DFT results

[DFT-HSE06] rhombohedral Al2NP (R3m, rhombohedral), (11-20) surface plane, 3.5 Å film: computed band gap = 3.60 eV
[DFT-HSE06] BiNbTe4 (Imma), (110) surface, 11.4 Å film: computed band gap = 0.00 eV